V2C on GaN(000-1)
functional: DFT (r2SCAN)
interfacial energy: 1.19 J/m2

interstitial H at the C54-TiSi<sub>2</sub>(111)/Si(001) interface, impurity sheet density 1.12×10¹⁴ cm⁻²
functional: DFT (r2SCAN)
remark: an idealized interface; this method failed its lab check
segregation energy from bulk Si: -1.88 eV
interface segregation energy relative to bulk C54-TiSi<sub>2</sub>: -0.83 eV
ΔE(Si → C54-TiSi<sub>2</sub>) for the dopant, bulk to bulk: -1.06 eV
change in the conduction-band Schottky barrier with dopant segregation (doped − undoped): 0.00 eV

Ni<sub>3</sub>Si on 3C-SiC(001)
functional: r²SCAN with HSE06 band edges
remark: this method failed its lab check
n-type Schottky barrier height: 0.54 eV
p-type Schottky barrier height: 1.68 eV

P21/m Ta2Se3(10-1) on Immm RbO(001)
functional: r²SCAN+rVV10 with HSE06 band edges
remark: this method failed a lab check: a barrier's change between two metals on one substrate
n-type Schottky barrier height: 2.66 eV
p-type Schottky barrier height: 0.84 eV

Bi substituting for Ge or Si at the PtSi(110)/Si<sub>0.5</sub>Ge<sub>0.5</sub>(111) interface, impurity sheet density 1.25×10¹⁴ cm⁻²
functional: DFT (r2SCAN)
remark: a lone dopant may differ; an idealized interface; this method failed its lab check
substitutional impurity energy on the silicon site in the bulk region of Si<sub>0.5</sub>Ge<sub>0.5</sub>, referenced to the principal interface site: 1.12 eV
substitutional impurity energy on the germanium site in the bulk region of Si<sub>0.5</sub>Ge<sub>0.5</sub>, referenced to the principal interface site: 1.08 eV
relative energy (Si-site substitution in the 6th Si<sub>0.5</sub>Ge<sub>0.5</sub> atomic layer vs. main interfacial site): 0.82 eV
energy relative to the main interface site (Si site, third atomic layer of Si<sub>0.5</sub>Ge<sub>0.5</sub>): 0.36 eV
E(Ge site, 2nd Si<sub>0.5</sub>Ge<sub>0.5</sub> atomic layer) − E(main interface site): 0.10 eV
E(Si site, 2nd Si<sub>0.5</sub>Ge<sub>0.5</sub> atomic layer) − E(main interface site): 0.07 eV

Cmc2<sub>1</sub> Bi<sub>2</sub>SiO<sub>5</sub>(100)/P2/c GdTaO<sub>4</sub>(001)
functional: r²SCAN+rVV10 with HSE06 band edges
remark: 4f levels left out
E<sub>v</sub>(Bi<sub>2</sub>SiO<sub>5</sub>) - E<sub>v</sub>(GdTaO<sub>4</sub>): 0.26 eV

P4<sub>2</sub>/mnm SnO<sub>2</sub>(110) covered by C2/m Y<sub>2</sub>Si<sub>2</sub>O<sub>7</sub>(010)
functional: r²SCAN+rVV10
separation work: 1.12 J/m2
minimum distance across the interface d<sub>min</sub>: 2.05 Å
interface dipole barrier: -2.44 eV

Fm-3m NiSi<sub>2</sub>(110) covered by Fd-3m La<sub>2</sub>Zr<sub>2</sub>O<sub>7</sub>(110)
functional: r²SCAN+rVV10
remark: an idealized interface; this method failed its lab check
clamped-ion interfacial 1/C: 4.8 m²/F
interface contribution to EOT (frozen ions): 1.6 Å